- adsorbate-free α-Al2O3(1-102), etch step CH3F(g) → CH3 (on 1 O) + F (on 1 Al) (CH3F breaking its C-F bond), supercell cross-section 1.22 nm²: r²SCAN+rVV10 (remark: not checked against measurements) reactant adsorption energy (negative if bound) -0.93 eV, ΔE (separated reactants → product) -1.69 eV